crystal  space group  system  method  remark  result
reaction [MoO(OH)2(H2O)3]⁺ ⇌ [MoO(OH)3(H2O)] + H2O + H⁺ in aqueous solution  -  -  PBE0-D3(BJ)/SMD//B3LYP-D4 with no outer waters and a literature proton hydration energy  the same calculation in ωB97M-V/SMD missed its lab check; the method's mean absolute error on like measurements is 4.1 log units  pKa at 25 °C -2.1
wurtzite GaN with Zn on 8.33% of the cation sites and Si on 8.33% of the cation sites  -  (0001) film at +2% biaxial strain, one quasi-random Ga40Zn4Si4N48 cell, single domain  r2SCAN+rVV10  not checked against measurements  elastic constant C11 323 GPa; elastic constant C12 105 GPa; elastic constant C13 92 GPa; elastic constant C33 354 GPa; elastic constant C44 98 GPa
amorphous Ta2N with one Ta atom replaced by Zn  -  site average  r2SCAN  not checked against measurements; a learned potential made the glass  substitution energy (against bulk Zn and bulk Ta) 1.53 eV
alpha-aluminum(III) oxide  R-3c  substitutional germanium on the aluminum site neighboring an interstitial hydrogen atom, charge 0, atom: O with 3 Al at 1.89 to 1.98 Å and 1 Ge at 2.04 Å, 2.0 Å from the defect  HSE06 ΔSCF on r2SCAN geometries  such values missed their lab check  core-level O 1s binding-energy shift (relative to the perfect crystal) 0.13 eV
trimolybdenum silicide (Mo3Si)  Pm-3n  substitutional platinum on the molybdenum site  RPBE + defect scattering theory  not checked against measurements  residual resistivity in the dilute limit 21.1 μΩ cm per at.%
gaseous Mn(OAc)2  -  name: bis(acetato)manganese  r2SCAN-D4//ωB97X-D3(BJ)  not checked against measurements  vertical ionization energy 8.83 eV; adiabatic ionization energy 7.41 eV
He–As pair (neutral atoms, isolated)  -  collision: head-on, energy: CM frame, electronic state: lowest found  scalar-relativistic ωB97M-V  not checked against measurements  distance of closest approach (at 1 eV) 1.997 Å; distance of closest approach (at 3 eV) 1.436 Å; distance of closest approach (at 10 eV) 1.068 Å; distance of closest approach (at 30 eV) 0.828 Å; distance of closest approach (at 100 eV) 0.590 Å; distance of closest approach (at 300 eV) 0.3883 Å
β-trisilicon tetranitride  P63/m  substitutional gold on the silicon site, charge +1, spin 1, about C1 symmetry, nucleus: Si with 4 N at 1.69 to 1.77 Å, 3.3 Å from the atom with the most spin  PBEsol on HSE06 geometries  the isotropic part lacks core polarization  isotropic ²⁹Si hyperfine coupling a 6.38 MHz; axial ²⁹Si hyperfine coupling b (A∥ = a + 2b) -0.58 MHz
HF-assisted hydrolysis of the Si–N bond in the silicon nitride cluster model Si(NH2)3-NH2 in aqueous solution  -  explicit solvation by 3 further H2O, 1 mol dm⁻³ etchant, by an associative mechanism  LC-ωPBE-D3(BJ)/SMD//B3LYP-D4  this method missed its lab check  Gibbs energy of the reactant complex relative to the separated reactants (25 °C) -3.1 kJ/mol; Gibbs energy of the first transition state relative to the separated reactants (Si-O forms, 25 °C) 20.2 kJ/mol; Gibbs energy of the first intermediate relative to the separated reactants (adduct, 25 °C) -12.9 kJ/mol; Gibbs energy of the second intermediate relative to the separated reactants (adduct, 25 °C) -9.8 kJ/mol; Gibbs energy of the second transition state relative to the separated reactants (2 H transfers, 25 °C) 0.7 kJ/mol; Gibbs energy of the third intermediate relative to the separated reactants (adduct, 25 °C) -11.6 kJ/mol
gas-phase dissociation GeMe3(Me-amd)⁺ → GeMe3 + Me-amd⁺ (rearranged)  -  Me-amd: N,N'-dimethylacetamidinato  ωB97M-V//ωB97X-D3(BJ)  not checked against measurements  dissociation energy at 0 K 4.38 eV
gaseous BCl3(NMe3)⁻  -  doublet, in loosely held pieces, anion of: trichloro(trimethylamine)boron  ωB97X-D3(BJ)  the ion is at best metastable  shortest B-Cl distance 1.848 Å; B-N distance 4.871 Å
SrGa2H2  P-3m1  r2SCAN lattice parameters and atomic positions  HSE06  its Fermi surface is small, so slight doping could change this greatly  mean Fermi velocity 5.11 ×10⁵ m/s